Simulation summary

## Al2CoIr2Ti2V in P-4m2, No. 115, P-4m2-ordered, unlike-pair fraction 33%
DFT-r2SCAN results
magnetic moment per atom: 0.42 μB/atom

## Nb2SSeTe2 in P3m1, No. 156, P3m1-ordered, unlike-pair fraction 0%
DFT-r2SCAN results
N(E) within ~0.4 eV of E_F: 0.727 states/eV per atom

## xenon in Fm-3m, No. 225
LDA+SOC results
remark: doubtful: the result may owe much to the strain of another method's geometry
directionally averaged hole effective mass (harmonic mean): 1.725 m₀

## HfS6VZr in P3m1, No. 156, applied [11-20]–[1-100] shear of +2.25%
rev-vdW-DF2 results
average distance from each atom to its closest neighbor: 2.486 Å
d_max from S to its first coordination shell: 2.549 Å

## NTaV in P4/nmm, No. 129
DFT-HSE06 results
remark: doubtful: it includes the strain energy of another functional's geometry
heat of formation: -1.01 eV atom⁻¹

## C2Ge2Si3 in R3m, No. 160, external pressure of 3 GPa
DFT-r2SCAN results
lattice parameter a: 3.408 Å
unit cell dimension c: 61.01 Å
ρ: 4.116 g/cm3
average distance from each atom to its closest neighbor: 2.034 Å
minimum first-shell distance around Ge: 1.968 Å
d_max from Ge to its first coordination shell: 2.353 Å

## Al3Co2Fe3 in R3m, No. 160, external pressure of 12 GPa
PBEsol+DMFT results
largest long-lived d-shell local moment in the paramagnetic state: 2.198 Bohr magnetons
max. instantaneous d moment: 2.523 Bohr magnetons

## ScTiNi2 in P4/mmm
r2SCAN-L results
remark: doubtful: it includes the strain energy of another functional's geometry
heat of formation: -0.42 eV atom⁻¹

## Cu3S3TaTe in R3m, No. 160, uniaxial strain ε = +1% along [1-100]
DFT-HSE06 results
average volume per atom: 22.9 Å3/atom

## La3Ni2O6 in I4/mmm, at 8 GPa
PBEsol+DMFT results
largest long-lived d-shell local moment in the paramagnetic state: 1.203 Bohr magnetons
max. instantaneous d moment: 1.505 Bohr magnetons

## MoO8SrV2 in C2/m, No. 12
DFT-r2SCAN results
lattice parameter a: 9.604 Å
lattice parameter b: 5.543 Å
unit cell dimension c: 6.760 Å
ρ: 3.816 g/cm3
average distance from each atom to its closest neighbor: 1.808 Å
lattice parameter β (conventional cell): 90.03 degrees

## copper molybdate in Cmcm, No. 63, uniaxial strain ε = +1.6% along [100]
GW (G0W0 from HSE06) results
calculated energy gap: 5.09 eV